Computed values

When Zr3NiS [Pnma] is calculated with r2SCAN, the mean Bader effective charge Q_B of Zr is 1.16 e, the mean Bader effective charge Q_B of Ni is -1.85 e and the mean Bader effective charge Q_B of S is -1.65 e.